DFT-HSE06 predicts that the (010) surface of YScO4 (Cm) (3.5 Å film) has a calculated minimum direct band gap of 4.279 eV.
r²SCAN-L gives a (001)-oriented Sn₂Pd₈Pt surface (Immm, orthorhombic) (17.8 Å film) a work function of 4.7 eV.
DFT-r2SCAN predicts that a neutral In_{Cu} center (site 1 of 5) in ordered Cu₇In₀.₅Ga₀.₅ (P4/mmm, tetragonal) (32-atom cell, from the pure elements) has a formation energy of 0.2 eV.
r²SCAN+SOC gives a Pb_{Sn} center in SnTi₂N (P6₃/mmc, hexagonal) (1 in 8) a substitution energy of 0.5 eV.